{"compound": "amorphous In-Zn oxide (In:Zn = 1:2)", "system": "Zn atom (bonded to 4 O; 3.01 Å from the defect) at an O vacancy (charge +2; the missing O was bonded to 1 In and 3 Zn; nearest metals Zn at 2.3 Å, In at 2.4 Å, Zn at 2.8 Å, Zn at 2.9 Å and Zn at 3.0 Å)", "method": "HSE06 on r²SCAN geometries", "remark": "such values missed their lab check; a learned potential made the glass", "⁶⁷Zn NQCC (C_Q) [MHz]": -18.8}
{"compound": "amorphous mixed oxide of indium, gallium and zinc in the atomic proportions 4:1:1", "system": "Zn atom (bonded to 4 O at 1.97 to 2.02 Å), defect-free, melt-quenched sample 5", "method": "r²SCAN with semicore states", "remark": "such values missed their lab check; a learned potential made the glass", "⁶⁷Zn NQCC (C_Q) [MHz]": 9.2}
{"compound": "amorphous mixed oxide of indium, gallium and zinc in the atomic proportions 3:1:2", "system": "Zn atom (bonded to 4 O; to 5 O without the defect; 2.47 Å from the defect) at an O vacancy holding two H (charge +2; as one H on metal and a hydroxyl; the missing O was bonded to 4 In; nearest metals In at 2.1 Å, In at 2.3 Å, In at 2.3 Å, In at 2.6 Å and Ga at 3.5 Å)", "method": "LAK on r²SCAN geometries", "remark": "such values missed their lab check; a learned potential made the glass", "⁶⁷Zn NQCC (C_Q) [MHz]": -22.2}
{"compound": "non-crystalline In-Zn oxide of metal composition In:Zn = 1:5", "system": "Zn atom (bonded to 4 O at 1.92 to 2.02 Å) (the lower in coupling of 2 such), defect-free, melt-quenched sample 5", "method": "LAK on r²SCAN geometries", "remark": "such values missed their lab check; a learned potential made the glass", "⁶⁷Zn NQCC (C_Q) [MHz]": -18.1}
{"compound": "amorphous InGaZnO4 quenched at 270 K/ps", "system": "Zn atom (bonded to 3 O and 1 H; to 4 O without the defect; 1.73 Å from the defect) at an O vacancy holding one H (charge -1; as H on metal; the missing O was bonded to 1 In, 1 Ga and 2 Zn; nearest metals Ga at 1.7 Å, Zn at 1.9 Å, In at 2.1 Å, Zn at 2.2 Å and Zn at 3.4 Å)", "method": "HSE06 on r²SCAN geometries", "remark": "such values missed their lab check; a learned potential made the glass; metals trap two of the electrons, and in HSE06 such forms are almost never as stable as charge +1", "⁶⁷Zn NQCC (C_Q) [MHz]": 32.0}
{"compound": "non-crystalline In-Zn oxide of metal composition In:Zn = 5:1", "system": "Zn atom (bonded to 5 O; 2.78 Å from the defect) at interstitial H (charge +1; as a hydroxyl; nearest metals In at 2.4 Å, In at 2.6 Å, Zn at 2.8 Å, In at 2.8 Å and In at 2.8 Å)", "method": "LAK on r²SCAN geometries", "remark": "such values missed their lab check; a learned potential made the glass; the sign means little, as η is near 1", "⁶⁷Zn NQCC (C_Q) [MHz]": 26.4}
{"compound": "amorphous mixed oxide of indium, gallium and zinc in the atomic proportions 2:1:3", "system": "Zn atom (bonded to 4 O; 3.06 Å from the defect) at an O vacancy holding one H (charge -1; as H on metal; the missing O was bonded to 2 In and 2 Zn; nearest metals In at 1.4 Å, In at 2.3 Å, Zn at 2.4 Å, Zn at 3.1 Å and Zn at 3.1 Å)", "method": "DFT (r2SCAN)", "remark": "such values missed their lab check; a learned potential made the glass; it may ionize in a larger cell; metals trap two of the electrons, and in HSE06 such forms are almost never as stable as charge +1", "⁶⁷Zn NQCC (C_Q) [MHz]": 12.8, "EFG asymmetry parameter η": 0.21}
{"compound": "non-crystalline Ga-Zn oxide of metal composition Ga:Zn = 2:1", "system": "Zn atom (bonded to 4 O; 3.94 Å from the defect) at an O vacancy (charge 0; the missing O was bonded to 2 Ga and 1 Zn; nearest metals Zn at 1.6 Å, Ga at 1.7 Å, Ga at 2.4 Å, Ga at 3.1 Å and Ga at 3.2 Å)", "method": "HSE06 on r²SCAN geometries", "remark": "such values missed their lab check; a learned potential made the glass", "⁶⁷Zn NQCC (C_Q) [MHz]": 49.5}